Computed values

1. 4H-SiC, Be_{C} defect, 4H polytype, charge -1, C1 but nearly C3v symmetry: HSE06 at r²SCAN's lattice average distance between the defect Be atom and 4 neighboring Si atoms 1.993 Å